Computed values

NiNb4Si (211) surface (P4/mcc), no spin by r2SCAN => surface energy 2.52 J m-2
chalcopyrite copper gallium telluride (102) surface (I-42d) by r²SCAN+rVV10 => surface energy 0.54 J m-2
Pt2Ge3 (410) surface (Pnma) by r2SCAN => surface energy 1.08 J m-2
Gd2Cu2As3O (P4/nmm), (102) surface by r2SCAN => surface energy 1.02 J m-2
AlTi4C2 (130) surface (Cmcm) by r2SCAN => surface energy 1.99 J m-2
tetragonal thallium indium ditelluride (310) surface by r2SCAN => surface energy 0.24 J m-2
Ra3Ga3N5 (C2/c), (101) surface by r2SCAN => surface energy 0.67 J m-2
BaBS3 (P1), (111) surface by r2SCAN (remark: may be polar) => surface energy 0.39 J m-2